{"formula": "scandium aluminum titanium oxide (ScAlTiO5)", "sg": "Cmc2_1", "case": "substitutional S on the O site (S(O)) (site 4 of 5), 1 out of 30", "xc": "HSE", "lattice constant a [Å]": 3.728, "unit-cell parameter b [Å]": 10.01, "c [Å]": 9.852, "average distance from the dopant site to its 3 nearest neighbors [Å]": 2.375, "relative change in mean atomic volume [%]": 2.102}
{"formula": "C40 TaSi2", "sg": "P6422", "case": "Au substituting for Ta, 16.7% Au", "xc": "r²SCAN", "lattice constant a [Å]": 4.756, "c [Å]": 6.748, "average distance from the dopant site to its 10 nearest neighbors [Å]": 2.779, "relative change in mean atomic volume [%]": 1.552}
{"formula": "intermetallic Fe2Co3Pd3", "sg": "P-4m2", "xc": "r²SCAN", "lattice constant a [Å]": 3.742, "c [Å]": 7.329}
{"formula": "In8P4As3Sb", "sg": "P3m1", "case": "substitutional Ge on the As site (Ge(As)) (site 3 of 3), 1 out of 9", "xc": "r²SCAN", "lattice constant a [Å]": 4.265, "c [Å]": 28.29, "average distance from the dopant site to its 4 nearest neighbors [Å]": 2.593, "relative change in mean atomic volume [%]": -0.152}
{"formula": "Hf2RhAu3", "sg": "P4mm", "xc": "r²SCAN", "lattice constant a [Å]": 3.505, "c [Å]": 8.676, "density [g/cm³]": 16.37, "mean nearest-neighbour distance [Å]": 2.821, "minimum atomic pair distance r_min [Å]": 2.798}
{"formula": "WIr7", "sg": "Fm-3m", "xc": "r²SCAN", "lattice constant a [Å]": 7.728}
{"formula": "nickel zinc carbide (Ni6Zn2C)", "sg": "P4/mmm", "case": "substitutional P on the C site (P(C)), 1 out of 4", "xc": "GGA-PBEsol", "lattice constant a [Å]": 3.793, "c [Å]": 6.803, "average distance from the dopant site to its 6 nearest neighbors [Å]": 2.087, "relative change in mean atomic volume [%]": 3.251}
{"formula": "HgZn3S4", "sg": "Pmn21", "xc": "r²SCAN", "lattice constant a [Å]": 7.787, "unit-cell parameter b [Å]": 6.740, "c [Å]": 6.400}